First-principles data

LAK gives V_O in TaN(001)/a-SiO2/TaN(001) with 4.0×10¹⁴ cm⁻² extra O (in the a-SiO2 dielectric, 3.9 Å from the terminating plane of the electrode at interface 2, first shell of 2 Si, density per area 8.0×10¹³ cm⁻²) (remark: one site in one model; in the electrode's N vacancy, the O ends in a void beside the site; not checked against measurements) a ΔE_scav for O from this site to an interstitial position in the bulk-like part of the electrode (< 0 favourable) of 2.30 eV and a reaction energy for O scavenging from this site by an existing N vacancy in the electrode (negative = exothermic) of 2.62 eV.